[PBEsol] Ga2Ni8Sb (001) surface (#12), film 5.5 angstroms in thickness: surface energy σ = 2.19 J/m2